Simulation summary

Within LDA on r2SCAN+rVV10 geometries, a free-standing (010) slab of polar orthorhombic (Pca21) ZrO2 with 6 cation layers (bulk P ∥ c, 2×1 cell, adsorbate-free) (remark: not checked against measurements) is found to have a surface energy (mean of both faces) of 1.84 J m⁻², an excess energy over the monoclinic bulk crystal (space group P21/c) of 554.1 meV per cation, a parent bulk phase energy with the monoclinic (P21/c) bulk set to zero of 40.1 meV per cation and an abs. face-to-face vacuum-level offset of 0.00 eV. a substrate-free HfO2 film 6 cation layers thick, cut parallel to the (100) plane of the monoclinic P21/c crystal (4 H2O(ads) per side per cell, cell area 27 Å²) was studied in r2SCAN on r2SCAN+rVV10 geometries (remark: the same calculation in r2SCAN+rVV10 missed its lab check), where its surface energy (mean of both faces, relative to the crystal and free H2O at 0 K) equals -0.88 J m⁻² and its binding energy per adsorbed H2O relative to the pristine film (negative for favorable binding) equals -1.206 eV. Within LDA on r2SCAN+rVV10 geometries, an isolated slab of 4 cation layers cleaved from bulk rutile GeO2 (P42/mnm) along the (110) plane (2 adsorbed H2O per face in a 2×1 cell (36 Å²)) (remark: the same calculation in r2SCAN+rVV10 missed its lab check) is found to have a surface energy (mean of both faces, relative to the crystal and free H2O at 0 K) of -0.42 J m⁻² and a binding energy per adsorbed H2O relative to the pristine film (negative for favorable binding) of -1.898 eV. a free-standing (011) slab of polar orthorhombic (Pca21) Hf0.5Zr0.5O2 with 12 cation layers (polarization along c, alternating Hf and Zr planes, 1×2 supercell, 1 O²⁻ moved from the negative to the positive surface per 75 Å² cell) was studied in LDA on r2SCAN+rVV10 geometries (remark: not checked against measurements), where its surface energy (mean of both faces) equals 1.77 J m⁻², its excess energy over the monoclinic bulk crystal (space group P21/c) equals 388.2 meV per cation, its parent bulk phase energy with the monoclinic (P21/c) bulk set to zero equals 43.3 meV per cation and its vacuum level difference between the polar faces (positive minus negative) equals -0.03 eV. The (111) surface of Ni2Si in Pnma (outer planes as cut: Ni/Ni/Si/Si at depths of 0.0/0.2/0.7/0.9 Å, axes: 5.0 × 3.7 × 7.0 Å) was studied in optB88-vdW//rev-vdW-DF2 (remark: not checked against measurements), where its surface energy (at mid-range chemical potentials) equals 1.97 J m⁻².